Formula, Space group, Theory, Formation energy [eV atom⁻¹]
Pt6Li6Zn2SnGe, Fmm2, PET-OMat-S (machine-learned potential), -0.50
CoMn, R-3m, PET-OMat-S (machine-learned potential), 0.06